DFT results

- B2 RhAl (space group Pm-3m): r2SCAN+rVV10+SOC density of states within about 0.4 eV of the Fermi level 0.295 states/eV per atom
- Ga2NAs (space group Pm, monoclinic), neutral As vacancy defect (site 3 of 3), 24-atom cell: BEEF-vdW density of states within about 0.4 eV of the Fermi level 0.147 states/eV per atom
- Ir3PtGa4 (space group P4/mmm), Ge substituting for Ga (14-fold site), 1 in 16: N12 density of states within about 0.4 eV of the Fermi level 0.269 states/eV per atom
- La2Ni4AlP3 (space group P-4m2), neutral Al-on-P antisite (4-fold site), 30-atom cell: r2SCAN meta-GGA density of states within about 0.4 eV of the Fermi level 0.564 states/eV per atom
- Ti3MoRuCo (space group P4mm, tetragonal), neutral Ru vacancy defect, 24-atom cell: r2SCAN meta-GGA density of states within about 0.4 eV of the Fermi level 0.815 states/eV per atom, spin polarisation near the Fermi level 7.37 %, net spin moment of the cell 2.776 μB, largest spin moment on one atom 1.282 μB
- IrAl2 (space group P31m), Sn substituting for Al (13-fold site), 1 in 36: HSE06 hybrid DFT density of states within about 0.4 eV of the Fermi level 0.181 states/eV per atom
- C15 TaV2, Ta-site Bi, 12.5% Bi: LAK density of states within about 0.4 eV of the Fermi level 1.016 states/eV per atom
- hexagonal tricopper phosphide, neutral Cu vacancy defect (site 4 of 4), 24-atom cell: DFT-LDA density of states within about 0.4 eV of the Fermi level 0.170 states/eV per atom
- Ta2WCN2 (space group P1, triclinic): HSE06 hybrid DFT density of states within about 0.4 eV of the Fermi level 0.107 states/eV per atom
- Sr3Cu2Zn2As4 (space group P-3m1): r2SCAN meta-GGA density of states within about 0.4 eV of the Fermi level 0.045 states/eV per atom
- Y4SiSeS2 (space group P2/m, monoclinic): LAK density of states within about 0.4 eV of the Fermi level 0.319 states/eV per atom
- Sc4ZrCu5 (space group P4/mmm, tetragonal), neutral Sc-on-Zr antisite, 40-atom cell: r2SCAN+D3(BJ) density of states within about 0.4 eV of the Fermi level 0.791 states/eV per atom
- Ca2Ni3CuSi2 (space group P3m1): vdW-DF2 density of states within about 0.4 eV of the Fermi level 0.509 states/eV per atom
- D022 VAl3 (space group I4/mmm), Zr substituting for Al (site 2 of 2), 3.7% Zr: DFT-LDA density of states within about 0.4 eV of the Fermi level 0.427 states/eV per atom
- NbIrNiZn (space group I-4m2, tetragonal), Ni-site Pt, 1 in 8: r2SCAN meta-GGA (remark: doubtful: the average over energy may be far from the value at the Fermi level itself, and can even change the other way) density of states within about 0.4 eV of the Fermi level 0.532 states/eV per atom
- Ag2Cu7 (space group P-31m): HSE06 hybrid DFT density of states within about 0.4 eV of the Fermi level 0.258 states/eV per atom